Computed values

native copper oxide, modeled as Cu₂O(100) with 5.6 bridging OH groups per nm², versus amorphous SiO₂ with 4.1 OH groups per nm², initial uptake of tricarbonyl(trimethylenemethane)ruthenium after the inhibitor aniline (100 Pa; a layer with a one-molecule gap in each cell wherever it stays), precursor pressure of 10 Pa; transition-state theory on optB88-vdW//r2SCAN+rVV10 (no better than guessing on published processes) (remark: r2SCAN+rVV10 missed its lab check on sticking probabilities; first steps on ideal surfaces, not a film's selectivity; one patch of a glass that a learned potential made; the limits are for a further step that takes 1 s or no time; the reference surface relaxed to a lower form; the slab has a lower form; this approach missed its lab check on selectivity; uptake on oxidised Cu is rough); lower limit of log10 of the uptake rate on oxidised Cu over that on SiO₂ at 250 °C -11.9; lower limit of log10 of the uptake rate on oxidised Cu over that on SiO₂ at 350 °C -9.9; upper limit of lg(R_Cu,ox/R_SiO₂) at T = 250 °C -9.7; upper limit of lg(R_Cu,ox/R_SiO₂) at T = 350 °C -6.0